Au5Ag4 [I4/mmm] by r2SCAN meta-GGA => D(E) averaged from about 0.4 eV below to about 0.4 eV above EF 0.272 states/eV per atom
Hf2TaRu [P4/mmm, tetragonal], Zr dopant on a Hf site (Zr_Hf), sublattice concentration 1/16 by DFT (PBEsol) => D(E) averaged from about 0.4 eV below to about 0.4 eV above EF 0.880 states/eV per atom
Sr2PdIn2Sn4 [I4/mmm, tetragonal], Ba dopant on a Sr site (Ba_Sr), sublattice concentration 1/8 by HSE06 hybrid DFT => D(E) averaged from about 0.4 eV below to about 0.4 eV above EF 0.429 states/eV per atom
V3P [Pm-3n, cubic] by DFT-LDA (remark: doubtful: the average over energy may be far from the value at the Fermi level itself, and can even change the other way) => D(E) averaged from about 0.4 eV below to about 0.4 eV above EF 0.820 states/eV per atom